orthorhombic MnSn6 (space group #63) by TM → calculated band gap 0.0 eV
rhombohedral ScZn3AlO6 (space group #160), under 4.5 GPa pressure by HSE06 → calculated band gap 4.0 eV
PbSi4O9 (space group C2) by r2SCAN+rVV10 → volume 11 Å³ per atom
orthorhombic KLaHf2O6 (space group #38) by SCAN → formation energy -3.7 eV per atom
monoclinic BeCd3SeTe3 (space group #8) by HSE06 → formation energy -0.6 eV per atom
orthorhombic Ti3Ni3GeSi2 (space group #44) by HSE06 → calculated smallest direct gap 1.148 eV, median energy of the optical transitions 3.072 eV
tetragonal Ta3Au2 (space group #139) by MACE-MPA-0 (machine-learned potential) → volume 18 Å³ per atom
bcc Ge by SCAN+rVV10 → density of states within about 0.2 eV of the Fermi level 0.471 states/eV per atom, mean Fermi velocity 16.49 10⁵ m/s
tetragonal LiZrPt2 (space group #123), in the LiNbPt2 lattice by MACE-MPA-0 (machine-learned potential) → elastic constant C44 78.36 GPa, Poisson's ratio (Hill average) 0.330, longitudinal speed of sound in a polycrystal 4.313 km/s, transverse speed of sound in a polycrystal 2.172 km/s, elastic Debye temperature 295.0 K
Ag2Sb2MnSe6 (space group C2/c) by r2SCAN → net magnetic moment 0.4 μB per atom
trigonal Ca3SeTe2 (space group #164) by AM05 → mean electron effective mass 0.36 electron masses
trigonal YAlI (space group #164) by PET-OMat-S (machine-learned potential) (remark: doubtful: it includes the strain energy of another functional's geometry) → formation energy -1.0 eV per atom